Computed values

When a surface Ni atom (bonded to 4 Si, and to S of the adsorbate; 0.2 Å above the adsorbate-free surface's top heavy atom; one of 2 alike) beside intact adsorbed H2S on clean NiSi(010) (Pnma setting, b the shortest axis) (0.89 nm⁻² coverage) is calculated with r2SCAN+rVV10 (remark: the thin slab distorts; the surface is metastable, as it has a lower form; at best metastable, as a reacted form is lower; a bond of the surface opens), the Ni-Si bond length (min) is 2.30 Å, the maximum Ni–Si bond length is 2.38 Å and the distance from surface Ni to the bonded S atom of the adsorbate is 2.19 Å.